DFT results

Task: estimate the r2SCAN+rVV10 result for La3PdN (lanthanum palladium nitride) [P2/m].
Answer: average atomic basin volume of lanthanum from Bader analysis 25.1 Å^3, average atomic basin volume of palladium from Bader analysis 33.2 Å^3 and average atomic basin volume of nitrogen from Bader analysis 15.3 Å^3

Q: What does r2SCAN give for 119Sn Mössbauer spectroscopy of intermetallic Ca2Zn2Sn [Immm]?
A: The chemical isomer shift of tin relative to SnO2 or CaSnO3 is 1.74 mm/s, the Sn quadrupole splitting is 0.22 mm/s, the V_zz at the Sn nucleus is -2.59 ×10²¹ V/m² and the asymmetry parameter η of the Sn EFG tensor is 0.11.

Q: What does r2SCAN give for CaHfWO6 (calcium hafnium tungsten oxide) [P-31c]?
A: The ΔE_hull is 106 meV atom⁻¹, the E_coh is 6.80 eV/atom, the mass density is 6.88 g cm⁻³ and the DFT+SOC formation energy is -3.071 eV/atom.

Q: What does r2SCAN+rVV10 give for thallium tetrathiophosphate [Pnma]?
A: The average atomic basin volume of thallium from Bader analysis is 29.9 Å^3, the average atomic basin volume of phosphorus from Bader analysis is 10.0 Å^3 and the average atomic basin volume of sulfur from Bader analysis is 28.0 Å^3.